Calculated properties

| compound | symmetry | method | conduction-band effective mass [m_0] |
|---|---|---|---|
| SnSi2GeO8 | P-1 | r²SCAN | 0.34 |